Calculated properties

The point defect Bi_Sn (next to 4 S and 2 Se) in Sn₂S₃Se (Ima2) (substituted fraction x = 1/8) was studied in r²SCAN+rVV10 (remark: doubtful: it includes the strain energy of another functional's geometry), where its energy of substitution equals 1.22 eV.